Calculated properties

formula, symmetry, functional, shear modulus G [GPa], Young's modulus (Y) [GPa]
NaYMo2O8, I-4, r2SCAN meta-GGA, 40, 104
SrPdGa₃, Cmcm, DFT-LDA, 42, 108